Computed values

Calculations on orthorhombic HfAu4 (Fmmm, no. 69) with r2SCAN+SOC yield an electronic DOS in a window of about ±0.4 eV centered on the Fermi energy of 0.363 states/eV per atom.
Calculations on a neutral missing Sn atom (v_Sn) (site 3 of 5) in rhombohedral ScZr4Ni5Sn5 (R3m, no. 160) (45-atom host supercell) with r2SCAN+rVV10 (remark: doubtful: the average over energy may be far from the value at the Fermi level itself, and can even change the other way) yield an electronic DOS in a window of about ±0.4 eV centered on the Fermi energy of 0.401 states/eV per atom.
Calculations on orthorhombic Sn3Ge2 (F222, no. 22) with r2SCAN+SOC yield an electronic DOS in a window of about ±0.4 eV centered on the Fermi energy of 0.061 states/eV per atom.
Calculations on Ta substituting for Y (14-fold site) in Y6NiIn2 (P-62m) (1 in 18) with DFT-PBEsol yield an electronic DOS in a window of about ±0.4 eV centered on the Fermi energy of 1.235 states/eV per atom.
With hybrid DFT (HSE06), we obtain for VHfTaC3 (P3m1) an electronic DOS in a window of about ±0.4 eV centered on the Fermi energy of 0.224 states/eV per atom.
With rMS-RPBEl, we obtain for cubic NiAu7 (Fm-3m, no. 225) (remark: doubtful: the average over energy may be far from the value at the Fermi level itself, and can even change the other way) an electronic DOS in a window of about ±0.4 eV centered on the Fermi energy of 0.530 states/eV per atom.
Calculations on TiMoMn4 (F-43m) with SOGGA yield an electronic DOS in a window of about ±0.4 eV centered on the Fermi energy of 1.428 states/eV per atom.
Calculations on cubic Fe13Ge3 (Pm-3m, no. 221) with DFT (LDA) yield an electronic DOS in a window of about ±0.4 eV centered on the Fermi energy of 1.093 states/eV per atom, a spin polarization ratio near the Fermi energy of 10.44 % and a largest atomic spin magnetic moment of 2.351 μ_B.
Calculations on a Nb substitutional on Ti (Nb_Ti) in L12 TiIr3 (1-in-8 replacement) with DFT (r2SCAN) yield an electronic DOS in a window of about ±0.4 eV centered on the Fermi energy of 0.666 states/eV per atom.
With r2SCAN+D3(BJ)-ATM, we obtain for Ta substituting for Hf (next to 3 Se and 3 Te) in Hf3TiSe4Te4 (P3m1) (1 in 9) an electronic DOS in a window of about ±0.4 eV centered on the Fermi energy of 0.360 states/eV per atom.
Calculations on a neutral missing Mg atom (v_Mg) (next to 4 Ga and 8 Mg) in monoclinic Mg5In2Ga (C2/m, no. 12) (32-atom host supercell) with DFT-PBEsol yield an electronic DOS in a window of about ±0.4 eV centered on the Fermi energy of 0.384 states/eV per atom.
Calculations on a neutral Mg self-interstitial (Mg_i) in orthorhombic Mg2Au (Pnma, no. 62) (24-atom host supercell) with DFT (r2SCAN) yield an electronic DOS in a window of about ±0.4 eV centered on the Fermi energy of 0.290 states/eV per atom.
With DFT (r2SCAN), we obtain for a neutral missing Mn atom (v_Mn) in tetragonal Ti2MnFeRh2Al2 (P-4m2, no. 115) (32-atom host supercell) an electronic DOS in a window of about ±0.4 eV centered on the Fermi energy of 0.357 states/eV per atom, a spin polarization ratio near the Fermi energy of -41.38 %, a total spin moment ms of the cell of 4.332 μ_B and a largest atomic spin magnetic moment of 3.469 μ_B.
With GAM, we obtain for monoclinic La4PtSeS2 (P2/m, no. 10) an electronic DOS in a window of about ±0.4 eV centered on the Fermi energy of 1.197 states/eV per atom.
Calculations on monoclinic AlB3PSbAs2 (Cm, no. 8) with optPBE-vdW yield an electronic DOS in a window of about ±0.4 eV centered on the Fermi energy of 0.054 states/eV per atom.
With DFT (r2SCAN), we obtain for a neutral missing Pt atom (v_Pt) (9-fold site) in trigonal ThPtAl (P31m, no. 157) (54-atom host supercell) an electronic DOS in a window of about ±0.4 eV centered on the Fermi energy of 0.477 states/eV per atom.